Formula  Theory  Remark  Electronic dielectric constant  Static dielectric constant
amorphous Ti61Hf31Pb8 oxide  r²SCAN+rVV10  a learned potential made the glass  5.13  29.9